SCAN predicts that Hf₂MoCu (Fm3̄m) has a volume of 17.1 Å³ per atom.

DFT-r2SCAN gives CsAgPbF₆ (P312) a density of 4.602 g/cm³, a mean distance to the nearest neighbour of 2.227 Å, a lattice constant a of 6.153 Å, a lattice constant c of 6.184 Å and a mean distance from the Ag site to its 6 nearest neighbours of 2.460 Å.

DFT (LDA) gives ordered K₀.₅Rb₀.₅AlTe₂ (P2/m) a theoretical smallest direct gap of 1.734 eV.

DFT (LDA) predicts that KGaGeSeS₃ (P1) has a formation energy of -0.77 eV per atom.

DFT-HSE06 predicts that ordered Mg₀.₅Cd₀.₅Se₀.₅S₀.₅ (I4₁md) has a highest zone-centre vibration of the computed cell of 265.4 cm⁻¹ and an energy of mixing from MgCdS2 and MgCdSe2 in the I41/amd structure of 10.15 meV/atom.

EV93 gives SbGaF6 (R-3) (remark: doubtful) an electron effective mass of 0.87 electron masses.

DFT-r2SCAN predicts that In₇P₆Sb (R3m) (strained +3% in shear between [11̄00] and [112̄0]) has a lowest optical phonon at the zone centre (negative if imaginary) of 25.73 cm⁻¹.

DFT-HSE06 gives TiSSe (Pnma) a volume of 23.3 Å³ per atom.

DFT-PBEsol predicts that Al4SbAs3 (Pm-3m) has a formation energy of -0.12 eV per atom.

WC predicts that RbLaSe₂ (P3̄m1) has a formation energy of -1.83 eV per atom.

DFT-r2SCAN predicts that Na₂LaAgI₆ (P3̄m1) (remark: doubtful) has an electron effective mass of 3.07 electron masses.

GFN1-xTB (tight binding) predicts that ordered Sn₀.₂₅Si₀.₇₅ (Cm) ((001) biaxial strain, ε = +3%) has a volume of 24.9 Å³ per atom.

r2SCAN+rVV10 gives Hf₂Ti₂CN₃ (P3̄m1) a formation energy of -1.65 eV per atom.

SCAN predicts that ordered In₀.₇₅Al₀.₂₅P₀.₇₅Sb₀.₂₅ (Pmm2) (remark: doubtful: it includes the strain energy of another functional's geometry) has a formation energy of -0.32 eV per atom.

DFT-PBEsol gives ordered Mg₀.₅Zn₀.₅Se (R3m) ((0001) biaxial strain, ε = +1.5%) an energy relative to the unstrained cell of 3.208 meV/atom and a mean in-plane stress, positive in tension of 1.460 GPa.

PBE0 predicts that ZnSiN2 (R3m) (at 20 GPa) has a theoretical band gap of 2.82 eV.

DFT-r2SCAN predicts that CuHg2AlS4 (I-4) has a formation energy of -0.61 eV per atom.

DFT-HSE06 gives BaFeZnF₆ (P312) (remark: doubtful: the result may have an error that comes from the set-up or the analysis) a lowest optical phonon at the zone centre (negative if imaginary) of -608.2 cm⁻¹.

rSCAN gives IrRh2Al4 (Cmmm) (remark: doubtful: it includes the strain energy of another functional's geometry) a formation energy of -0.98 eV per atom.

DFT-r2SCAN predicts that hexagonal yttrium sesquioxide (P3̄m1) has a mean electronic relative permittivity of 4.112, a long-wavelength refractive index (mean over directions) of 2.028 and a birefringence (extraordinary less ordinary index) of -0.050. Experimentally, Y2O3 (Ia-3) has an electronic permittivity of 3.72 (square of refractive index). Experimentally, Y2O3 (phase not stated) has a refractive index of 1.97 (at 589 nm, 7-coordinate polymorph).

MACE-MPA-0 (machine-learned potential) gives Pd3CuZn2 (P4/mmm) (remark: doubtful: the cell is unstable against strain in DFT) an elastic constant C44 of 81.73 GPa and a Poisson's ratio (Hill average) of 0.382.

DFT (LDA) gives MgCu₃S₂Te₂ (R3m) a density of states within about 0.2 eV of the Fermi level of 0.560 states/eV per atom.

BEEF-vdW predicts that In₄Al₃As₂Sb₅ (R3m) (+3% [0001] uniaxial strain) has a volume of 32.9 Å³ per atom.

optB88-vdW predicts that Hf₃TaS₆TeSe (Cm) has a volume of 23.3 Å³ per atom.

DFT (LDA) gives BaCu₂ (Fd3̄m) a lowest optical phonon at the zone centre (negative if imaginary) of -49.19 cm⁻¹.

DFT-HSE06 gives Au₅Se (P6̄2m) a theoretical band gap of 0.00 eV.

PET-MAD-S 1.6 (machine-learned potential) predicts that Ba₂Zn₂PSbF₂ (P4mm) has a shear modulus (Hill average) of 28.75 GPa, a Young's modulus (Hill average) of 72.65 GPa, an elastic constant C11 of 103.4 GPa, an elastic constant C12 of 19.56 GPa, an elastic constant C13 of 36.97 GPa and an elastic constant C33 of 69.57 GPa.

DFT-PBEsol gives ordered IrGa₀.₇₅Al₀.₂₅ (P4/mmm) a formation energy of -0.53 eV per atom.

DFT-r2SCAN predicts that CsC₂O₂ (C2/m) (+2.4% [010] uniaxial strain) has a static dielectric constant of 6.0.

DFT-PBEsol predicts that CuAl₃P₂Te₂ (P4̄m2) (remark: without LO-TO splitting) has a highest zone-center phonon of 414 cm⁻¹.

Stillinger-Weber (force field) predicts that ordered Cd₀.₇₅Hg₀.₂₅S₀.₇₅Se₀.₂₅ (R3m) has a volume of 25.6 Å³ per atom.

DFT-r2SCAN gives InB₃Sb₂As₂ (Cm) a density of states within about 0.2 eV of the Fermi level of 0.152 states/eV per atom.